Simulation summary

When AlBN2 (space group Cm) (+1% biaxial strain in the (001) plane, other dimensions held) is calculated with r2SCAN+rVV10, the mean electron effective mass is 0.76 m_e. When MgInAlO4 (space group R3m) is calculated with RPBE, the mean electron effective mass is 0.32 m_e. When HfSeS (space group P-3m1) (+3% biaxial strain in the (0001) plane, other dimensions held) is calculated with r2SCAN+rVV10, the mean electron effective mass is 0.61 m_e. When orthorhombic GaAlS2Te (space group No. 44) is calculated with LDA (remark: doubtful), the mean electron effective mass is 0.36 m_e.